[r²SCAN+U] GdMnSbO6 (space group P312): effective mass of electrons in the (001) plane = 8.9 m₀, electron effective mass along [001] = 8.4 m₀
[r²SCAN+rVV10] ICl2 (space group P1): effective electron mass at 17° to the ab-plane normal = 0.50 m₀, electron effective mass me* (12° off the b-axis) = 2.7 m₀, mn* at 18° to the bc-plane normal = 3.6 m₀
[r²SCAN+rVV10] K2HgTeSe (space group P21/m): b-axis electron effective mass = 0.15 m₀, electron effective mass at 21° from [101] = 0.51 m₀, electron effective mass at 7° from [10−1] = 3.2 m₀
[r2SCAN] NaBaAgGeS4 (space group I-4): effective mass of electrons in the (001) plane = 0.69 m₀, electron effective mass along [001] = 0.50 m₀